DFT results

EAM (force field) run on Al3Co2Ti3 (P-62m, No. 189) (remark: doubtful: it relaxed to a cell whose proportions differ from the given one's by over 8%) finished: volume per atom = 16 Å³ per atom
PET-OMat-S (machine-learned potential) run on Pb5SSe2Te2 (I4mm, No. 107) finished: volume per atom = 32 Å³ per atom
PET-OMat-S (machine-learned potential) run on RhCu5Al6 (Cmmm) finished: volume per atom = 13 Å³ per atom
MACE-MPA-0+D3(BJ) (machine-learned potential) run on Lu3Sb3TeO12 (P1) finished: volume per atom = 14 Å³ per atom